formula; space group; theory; result
ZrPd₂Cd(110) surface; Fm3̄m; r²SCAN; workfunction 4.13 eV
K₂CrI₄F; P4/mmm; r2SCAN+U; "density 3.86 g/cm3; E_hull (compound itself excluded from the hull) 58 meV/atom"